Simulation summary

r²SCAN run on (112̄0)-oriented ordered InP₀.₂₅As₀.₇₅ surface (R3̄m), 5.9 Å film finished: calculated energy gap = 0.00 eV
r2SCAN+SOC run on Sc-Zr-Au compound Sc₅ZrAu₄ (P4/mmm) finished: calculated energy gap = 0.00 eV
HSE12s run on HfNb₂Ge (hafnium niobium germanide), (001) thin film, about 8 Å thick (on the ordered crystal's own axes), with Zr for the outermost Nb finished: calculated energy gap = 0.00 eV
HSE run on (112̄0)-oriented InAl₂B₂As₅ surface (R3m), 5.7 Å film finished: calculated energy gap = 0.72 eV
HSE run on CrPt (P4/mmm) finished: calculated energy gap = 0.00 eV
r2SCAN+D3(BJ) run on SbPTe₃ (C2/m) finished: calculated energy gap = 0.00 eV
r²SCAN run on In2SeS (P2/m), (100) surface, 9.3 Å film finished: calculated energy gap = 0.00 eV
LDA run on Zr-Cd-Pb compound Zr₅CdPb₃ (P6₃/mcm) finished: calculated energy gap = 0.00 eV
HSE03 run on Hf-Co-Au compound Hf₂Co₂Au (P4/mbm), (1 0 0) slab, 6.9 Å film finished: calculated energy gap = 0.00 eV
HSE run on CaMgGe (calcium magnesium germanide) (Pnma), (0 0 1) slab, 16.6 Å film finished: calculated energy gap = 0.39 eV
HSE run on ScNbGe (scandium niobium germanide), (001) thin film, about 7 Å thick (on the ordered crystal's own axes), with As for the outermost Sc finished: calculated energy gap = 0.00 eV
HSE run on KLiMgO₂ (potassium lithium magnesium oxide) (C2/m) finished: calculated energy gap = 5.09 eV
HSE run on Ru-Co-Ni compound Ru₂Co₃Ni (P3m1), (112̄0) slab, 6.5 Å film finished: calculated energy gap = 0.00 eV
HISS+SOC run on TaNb2Mo3 (Cmmm) finished: calculated energy gap = 0.00 eV
GGA-PBEsol run on Ta2Mo (C2/m), (100) surface, 8.0 Å film finished: calculated energy gap = 0.00 eV
GGA-PBEsol run on (1 0 0)-oriented iridium monoboride surface (P4/nmm), 17.1 Å film finished: calculated energy gap = 0.00 eV
HSE run on HgZn₂S₃ (mercury zinc sulfide) (Imm2), (1 0 0) slab, 3.9 Å film finished: calculated energy gap = 3.16 eV
r²SCAN run on ZrSnS₄ (zirconium tin sulfide) (P2₁), (1 0 0) slab, 12.5 Å film finished: calculated energy gap = 0.85 eV
GGA-PBEsol run on Ta2ReMn (Pmma) finished: calculated energy gap = 0.00 eV
HISS run on Mn-Fe-Ni compound MnFe₂Ni₃ (Amm2), (0 1 0) slab, 6.9 Å film finished: calculated energy gap = 0.00 eV
HSE run on CsRb₂LaF₆ (cesium rubidium lanthanum fluoride) (C2/m) finished: calculated energy gap = 7.53 eV
DD-RSH-CAM run on RbI₂ (rubidium iodide) (I4/mmm) finished: calculated energy gap = 3.64 eV
HISS run on Co₈N (cobalt nitride) (Fm3̄m), (1 1 1) slab, 8.2 Å film finished: calculated energy gap = 0.00 eV
HSE run on Ba₂CaS₃ (barium calcium sulfide) (Immm), (1 0 0) slab, 8.6 Å film finished: calculated energy gap = 3.13 eV